Simulation summary

Compound	Space group	Functional	Volume [Å³ per atom]
Co-Ni-Cd compound CoNi₂Cd	P4/mmm	MS-B86bl	12.8